First-principles data

When Li2PbO2 (P212121) is calculated with DFT (PBEsol), the min. optical phonon freq. at Γ (imag. as negative) is 36.54 cm-1. When sodium arsenide (Fm-3m) is calculated with DFT (PBEsol), the min. optical phonon freq. at Γ (imag. as negative) is 92.28 cm-1. We ran MACE-MPA-0+D3(BJ) (machine-learned potential) on KBaTiNbO6 (F-43m) and found that its min. optical phonon freq. at Γ (imag. as negative) is -178.3 cm-1. When Ni5AuSn2 (Amm2) is calculated with PET-OMat-S (machine-learned potential), the min. optical phonon freq. at Γ (imag. as negative) is 63.19 cm-1. When SnHgSeTe (R3m) is calculated with DFT-LDA, the min. optical phonon freq. at Γ (imag. as negative) is 71.66 cm-1. When HgSb3 (Pm-3m) is calculated with PET-OMAD-S (machine-learned potential), the min. optical phonon freq. at Γ (imag. as negative) is -42.73 cm-1. We ran SevenNet-l3i5 (machine-learned potential) on NiHfO3 (R3c) and found that its min. optical phonon freq. at Γ (imag. as negative) is 127.3 cm-1. When Fe4CoPt2Ni (R3m) is calculated with EAM (force field), the min. optical phonon freq. at Γ (imag. as negative) is 101.3 cm-1. We ran GFN1-xTB (tight binding) on WS2 (P63/mmc) (-2.4% biaxial strain in the (0001) plane) and found that its min. optical phonon freq. at Γ (imag. as negative) is 23.90 cm-1. We ran r2SCAN meta-GGA on ZrMoN2 (P-6m2) and found that its min. optical phonon freq. at Γ (imag. as negative) is 97.69 cm-1. When BeMg3Hg3Te7 (R3m) is calculated with SevenNet-0 (machine-learned potential), the min. optical phonon freq. at Γ (imag. as negative) is 14.15 cm-1. When La2CoHfO6 (P4/mmm) is calculated with MACE-MPA-0 (machine-learned potential), the min. optical phonon freq. at Γ (imag. as negative) is -111.4 cm-1. When W2Ta3 (Fmmm) is calculated with r2SCAN meta-GGA, the min. optical phonon freq. at Γ (imag. as negative) is 67.98 cm-1. When Cd3Bi2S2Cl8 (C2/m) is calculated with PET-OMAD-S+D3(BJ) (machine-learned potential), the min. optical phonon freq. at Γ (imag. as negative) is 20.39 cm-1. When IrCo3Si4 (R3) is calculated with SevenNet-0 (machine-learned potential), the min. optical phonon freq. at Γ (imag. as negative) is 118.8 cm-1. We ran MACE-MPA-0+D3(BJ) (machine-learned potential) on chalcopyrite copper indium diselenide (I-42d) (-3% [001] uniaxial strain, lateral dimensions fixed) and found that its min. optical phonon freq. at Γ (imag. as negative) is 47.78 cm-1. When ordered Sc0.5Al0.5N (Pmmn) is calculated with DFT (PBE), the min. optical phonon freq. at Γ (imag. as negative) is 112.6 cm-1. We ran EAM (force field) on FeCo2PtNi4 (P4mm) and found that its min. optical phonon freq. at Γ (imag. as negative) is 116.1 cm-1. We ran SevenNet-l3i5 (machine-learned potential) on Co2Ag2AlBi (P3m1) and found that its min. optical phonon freq. at Γ (imag. as negative) is 48.61 cm-1. We ran DFT-LDA on Hf3ZrO8 (P-42m) (-3.6% biaxial strain in the (001) plane) and found that its min. optical phonon freq. at Γ (imag. as negative) is 101.4 cm-1. When Mg2PdZn (P4/mmm) ([001] axis strained uniaxially by -0.5%) is calculated with revPBE, the min. optical phonon freq. at Γ (imag. as negative) is 82.50 cm-1. When titanium orthosilicate (Cmmm) (-0.8% (001) biaxial strain) is calculated with DFT (PBE), the min. optical phonon freq. at Γ (imag. as negative) is 69.79 cm-1. When Cu2Al3 (P-3m1) (+1.6% (0001) biaxial strain) is calculated with PET-OMat-S (machine-learned potential), the min. optical phonon freq. at Γ (imag. as negative) is 102.6 cm-1. We ran DFT (PBEsol) on AgTe2Se (I4/mmm) and found that its min. optical phonon freq. at Γ (imag. as negative) is 24.16 cm-1.